Crystal	Space group	System	Functional	Remark	Result	experimental value
chalcopyrite cadmium germanium arsenide	I-42d	substitutional rhenium on the germanium site, site fraction 1/8	HSE06	-	theoretical largest energy gap near the Fermi level 0.222 eV; theoretical E<sub>LUMO</sub> − E<sub>HOMO</sub> 0.222 eV; total magnetic moment per cell 0.998 μ_B; maximum site-projected spin moment 0.695 μ_B	undoped CdGeAs2 (chalcopyrite, I-42d): band gap 0.54 eV
Ag<sub>3</sub>SbF<sub>12</sub>	P-1	substitutional oxygen on the fluorine site (site 2 of 6), site fraction 1/24	PBE0	-	theoretical largest energy gap near the Fermi level 2.380 eV; theoretical E<sub>LUMO</sub> − E<sub>HOMO</sub> 2.380 eV; total magnetic moment per cell 1 μ_B; maximum site-projected spin moment 1.031 μ_B	-
YAG (YAG)	-	-	r2SCAN	-	theoretical largest energy gap near the Fermi level 5.100 eV; theoretical E<sub>LUMO</sub> − E<sub>HOMO</sub> 5.100 eV	band gap 6.5 eV (garnet, 298 K)
hafnium tin selenide HfSn<sub>2</sub>Se<sub>6</sub>	-	substitutional scandium on the hafnium site in a sheet, site fraction 1/4	PBEsol	-	theoretical largest energy gap near the Fermi level 0.282 eV; theoretical E<sub>LUMO</sub> − E<sub>HOMO</sub> 0.000 eV	-
MgSiO3	Imm2	neutral Mg-on-Si antisite (site 1 of 2), 30-atom cell	DD-RSH-CAM	-	theoretical largest energy gap near the Fermi level 4.559 eV; total magnetic moment per cell 2 μ_B; maximum site-projected spin moment 0.712 μ_B	undoped MgSiO3 (enstatite, Pbca): band gap 8.8 eV (300 K, normal-incidence specular reflectance)
Pb<sub>5</sub>Sn<sub>2</sub>S<sub>5</sub>Se<sub>2</sub>	Cm	neutral selenium antisite on the sulfur site (site 2 of 5), 42 atoms per supercell	mTASK	-	theoretical largest energy gap near the Fermi level 0.870 eV; theoretical E<sub>LUMO</sub> − E<sub>HOMO</sub> 0.870 eV	-
potassium niobate (KNbO<sub>3</sub>)	Amm2	-	DSH	-	theoretical largest energy gap near the Fermi level 4.653 eV; theoretical E<sub>LUMO</sub> − E<sub>HOMO</sub> 4.653 eV	-
magnesium cadmium zinc sulfide Mg<sub>2</sub>Cd<sub>3</sub>ZnS<sub>6</sub>	P3m1	substitutional indium on the cadmium site (site 1 of 3), site fraction 1/12	N12	doubtful: the moment doesn't fit the electron count, so bands are partly filled on this k-mesh	theoretical largest energy gap near the Fermi level 1.521 eV; theoretical E<sub>LUMO</sub> − E<sub>HOMO</sub> 0.000 eV	-